{"formula": "non-crystalline InGaZnO4", "case": "In atom (bonded to 5 O and 1 H; to 5 O without the defect; 2.02 Å from the defect) at interstitial H (charge -1; as H on metal; nearest metals In at 1.8 Å, In at 2.0 Å, Ga at 3.0 Å, Ga at 3.0 Å and In at 3.1 Å)", "xc": "r2SCAN", "remark": "not checked against measurements; a learned potential made the glass; usually not the lowest form at this charge; includes a lasting rearrangement of the glass; without the cell's charged background, about 0.2 eV higher per unit of positive charge; with the core hole its sign may differ", "initial-state In 1s binding-energy shift (relative to its element's mean in the defect-free film) [eV]": -0.42, "initial-state In 1s binding-energy shift (relative to the same atom without the defect) [eV]": -0.28}